First-principles data

With r2SCAN+rVV10, we obtain for H2O2 on unpassivated, bare Cu(100) (molecularly adsorbed at 0.99 per nm²) (remark: at best metastable, as a reacted form is lower in r2SCAN+rVV10) a shortest bond from adsorbate O to surface Cu of 2.19 Å, a largest change in O-O bond length on adsorption of 0.056 Å and a largest Δr(O–H) upon adsorption of 0.010 Å.